Ga substituting for Sn (site 1 of 2) in Ni6AuIn3Sn2 (Pmm2) (1 in 4) was studied in PET-MAD-S 1.6 (machine-learned potential), where its substitution energy E_sub equals -0.12 eV.
SrCuCrAs2 (I-4m2) was studied in PBEsol (remark: without LO-TO splitting), where its highest phonon wavenumber at q = 0 (without LO–TO splitting) equals 268 cm-1.